Calculated properties

[RPBE] the Au vacancy on Al-terminated P21/m AuAl(001), ideal cut, lowest-energy termination, cell with β = 92° (remark: the same calculation in r2SCAN missed its lab check on pure metals' adatoms; its lowest form is Au vacancy plus Al on Au's site plus Au on Al's site; a lower path may exist; may depend on the cell's size; this ideal face wouldn't be stable in equilibrium): migration barrier (along [010]) = 0.88 eV, migration barrier counted from the lowest metastable state on its path (along [010]) = 0.35 eV, saddle-point energy relative to the unreconstructed defect (along [010]) = 0.19 eV
[PBEsol] TiC (space group Fm-3m), randomly placed Ti vacancies, 5.8 per 100 lattice sites, or 12% of the Ti sites (remark: many defects may have changed form on relaxing; some light atoms bonded to each other): density of states at the Fermi level = 0.29 states/(eV atom)
[r2SCAN] extra Cd atom in FSG dielectric (SiOF) (7% F), total cell charge +1, mean over cells of the lowest-energy site (remark: the glass is a bond-switching model): Bader charge of Cd = 0.89 e, net spin moment = 1 μB
[transition-state theory on rev-vdW-DF2//r2SCAN+rVV10] clean (111) surface of copper, reaction [C6H5S]* + Ru(tmm)(CO)3 → [C6H5S]Ru(tmm)(CO)2* + CO (Ru(tmm)(CO)3 = tricarbonyl(trimethylenemethane)ruthenium) at a full inhibitor layer of benzenethiol (bound by PhSH → C6H5S* + ½ H2; 5.4 per nm²), 1.48 nm² surface unit cell, gas-phase pressure of 10 Pa (remark: not checked against measurements; from a constrained structure, not a true saddle; the final products' energy is unknown; with estimated vibrations): log10 of the net rate per site in s⁻¹, ignoring competing reactions (150 °C) = -112.0, log10 of the net rate per site in s⁻¹, ignoring competing reactions (250 °C) = -90.7, log10 of the net rate per site in s⁻¹, ignoring competing reactions (350 °C) = -76.2
[HSE06 ΔSCF on r2SCAN geometries] rutile SnO2 (space group P42/mnm), Zn on Sn's site next to interstitial H, charge -1, atom: O with 2 Sn at 2.00 to 2.01 Å and 1 Zn at 2.14 Å, 2.1 Å from the defect (remark: such values missed their lab check): core-level O 1s binding-energy shift (relative to the perfect crystal) = -1.25 eV
[transition-state theory on r2SCAN+rVV10] clean (110) surface of molybdenum, reaction Mo(PhEt)2 → Mo(PhEt)* + PhEt* (Mo(PhEt)2 = bis(ethylbenzene)molybdenum) at a full inhibitor layer of butanal (bound by butanal → C4H7O* + ½ H2; 5.9 per nm²), 1.54 nm² surface unit cell, gas-phase pressure of 10 Pa (remark: not checked against measurements; a surface atom is drawn up, over an unknown barrier; from a constrained structure, not a true saddle; with estimated vibrations): log10 of the prefactor of the reaction from the adsorbed state in s⁻¹ (250 °C) = 13.7, log10 of the rate constant of the reaction from the adsorbed state in s⁻¹ (250 °C) = -67.6
[rev-vdW-DF2] Ru(cyclo[CCHCHCHCH]) adsorbed on Ru(0001) precovered with 3.9 CN per nm², surface cell area 1.02 nm²: net Bader charge on the adsorbate = 0.41 e, work function change on adsorption = -1.21 eV, highest harmonic wavenumber of the adsorbate = 3158 cm-1
[ωB97M-V//ωB97X-D3(BJ)] the gas-phase dissociation Co(CO)(NO)(PF3) → Co(CO)(NO) + PF3 (remark: not checked against measurements; spin-contaminated): bond dissociation energy at 0 K = 1.14 eV
[r2SCAN on r2SCAN+rVV10 geometries] H-containing amorphous SiBCN (8 at.% H, simulated as Si28B24N54C8H10), reaction Si-C + NH3 → Si-NH2 + H-C of one molecule with one Si-C bond, for one representative 1.82 Å Si–C bond, attacked Si coordinated by 3 N and 1 C, leaving C by 2 B and 2 Si, at 104°, 111° and 119° to the breaking bond (remark: the same calculation in r2SCAN+rVV10 missed its lab check on reaction energies; the glass is a bond-switching model; other bonds change too; this glass's gap and easiest reactions may be those of defects): reaction energy (from the free gas and the empty glass, negative if favourable) = 6.78 eV
[rev-vdW-DF2] WSi2 (space group I4/mmm), (101) surface, outer planes as cut: Si/W/Si/Si at depths of 0.0/1.0/2.0/3.0 Å, axes: 3.2 × 3.2 × 7.9 Å (remark: not checked against measurements): surface energy = 2.31 J/m2
[LDA on r2SCAN+rVV10 geometries] a shorted capacitor of polar (Pca21) ZrO2 (001) between W(110) electrodes, 6 cation planes thick, bcc W strained to fit the film, abrupt single-domain model, polarization counted from cubic fluorite (remark: the same calculation in r2SCAN+rVV10 missed its lab check; the film is so thin that its interfaces distort its middle; includes any change in the interface's bonding): change in the electron barrier on polarization switching (pointing away from the electrode minus toward it) = -0.13 eV
[HSE06] N on O's site in amorphous InGaZnO4, at an O site originally bonded to Ga at 1.92 Å, Zn at 2.00 Å, Ga at 2.11 Å, In at 2.25 Å, Fermi level at the conduction band minimum, against ½N2 and ½O2 (remark: a learned potential made the glass; not checked against measurements, and a related check on crystals missed; a single hole may be bound too weakly; one site in one model): formation energy (charge 0) = 4.89 eV
[r2SCAN + Landauer transport] interstitial C at the asymmetric 35.4° grain boundary (1 -4 1)/(-11 -4 5) (Σ27) in fcc Rh, site ranked 3 of 129 from the most stable by a learned potential, 1.09 solute atoms per nm² (remark: this method missed its lab check on pure metals' clean boundaries): specific resistance added to the clean boundary's = 0.022 fΩ m², specific resistance = 0.467 fΩ m², mean electron reflection probability (incident from the (1 -4 1) grain) = 52.6 %, mean electron reflection probability (incident from the (-11 -4 5) grain) = 52.2 %, Landauer conductance per area = 1.121 ×10¹⁵ S/m²
[HSE06] an O vacancy in amorphous In-Ga-Zn oxide (In:Ga:Zn = 3:2:1), mean over samples, Fermi level at the conduction band minimum, against ½O2 (remark: a learned potential made the glass; not checked against measurements): lowest formation energy plus long-range migration barrier (charge +2) = 3.31 eV
[r2SCAN] alpha-quartz SiO2 (space group P3_221), Mg_{Si}–Mg_{Si} center, charge 0, atom: Mg with 4 O at 1.88 to 2.16 Å, part of the defect: Bader charge of Mg (ground state) = 1.69 e
[PBE0-D3(BJ)/SMD//B3LYP-D4 with no outer waters and a literature proton hydration energy] aqueous-phase conversion of [SnCl3(OH)(H2O)2] to [SnCl4(H2O)2] with uptake of Cl⁻ and H⁺ and release of H2O (remark: not checked against measurements, and ωB97M-V/SMD's mean absolute error on binding constants is 8.1 log units): log10 of the equilibrium constant at 25 °C = 8.5
[rev-vdW-DF2] the reaction CH3CN* → CH2CN* + H* on Ni(111) (remark: not checked against measurements): reaction energy (each species adsorbed separately) = 0.36 eV
[rev-vdW-DF2] bare Au(111), ordered monolayer of the phosphonic acid C8H19O3P (R-PO(OH)2 → RPO3* + H2, R = octyl) (remark: this kind of calculation missed its lab check; without the herringbone reconstruction): packing density with the lowest energy per molecule (out of 3.43, 3.92 and 4.58) = 3.92 molecules/nm²
[optB86b-vdW on r2SCAN geometries] Ti5Si3 (space group P6_3/mcm), vacancy-mediated Co diffusion, substitutional on the Ti site, paired with V_Ti (remark: not checked against measurements): solute-vacancy binding energy (positive if they attract) = 0.06 eV
[DD-r2SCAN + one-dimensional multiphonon theory with HSE06 coupling] 4H-SiC (space group P63mc), vacancy of C, on the quasi-cubic site of C, net spin 1 μB at charge +1 and 0 μB at charge 0, in a metastable form at charge 0 (remark: a lower electronic state was found; such values missed their lab check badly, and real capture can be far faster): direct multiphonon capture cross-section at 300 K (hole capture at charge 0) = 1.7e-19 cm²
[r2SCAN+rVV10] (0001)-oriented wurtzite-type AlN between Ti(0001) electrodes at zero bias, 8 cation planes thick, hcp Ti strained to fit the film, single domain (remark: this method missed its lab check; the electrode is strained by up to 5.9%; an interface reacted; includes any change in the interface's bonding): change in the electron barrier on polarization switching (pointing away from the electrode minus toward it) = -1.11 eV, change in the electron barrier on polarization switching (pointing away from the electrode minus toward it, scaled to a thick film) = -1.07 eV, effective screening length = -0.035 Å
[RPBE on r2SCAN+rVV10 geometries] Pd/1T-PtS2 monolayer with one upper-face S monovacancy (one Pd atom, no substrate) (remark: not checked against measurements): barrier to pass through the sheet from where it lands (from above) = 3.57 eV, barrier to pass through the sheet from where it lands (from below) = 2.26 eV
[r2SCAN] polar Pca2₁ ZrO2 with cation-site La and anion-site F fractions of 12.5% and 6.25% respectively, stress-free, one Zr28La4O60F4 SQS, homogeneous ferroelectric reversal, oxygen shifting across the cation planes via the Pbcm phase (remark: the same calculation in r2SCAN+rVV10 missed its lab check; real films switch at far lower fields): intrinsic coercive field from the path's steepest slope (forward) = 14.6 MV/cm, intrinsic coercive field from the path's steepest slope (backward) = 13.1 MV/cm
[r2SCAN on HSE06 geometries] alpha-Al2O3 (space group R-3c), V_{Al}–Si_{Al} center, charge -1, spin 1/2, about C1 symmetry, nucleus: O with 3 Al at 1.77 to 1.84 Å, 2.7 Å from the atom with the most spin (remark: in a test radical the isotropic part was over 25% off the all-electron value): isotropic ¹⁷O hyperfine coupling a = -6.02 MHz, axial ¹⁷O hyperfine coupling b (A∥ = a + 2b) = -6.48 MHz